Computed values

- NiMn2O8 [P-3]: HSE06 calculated direct band gap 2.41 eV
- Na2CeSbTe4 [P2/m]: r2SCAN+rVV10 calculated direct band gap 0.60 eV
- Rb2IrTe3O12 [C2/m]: r²SCAN calculated direct band gap 0.36 eV
- MnTi3Se6 [R-3]: HSE06 calculated direct band gap 0.90 eV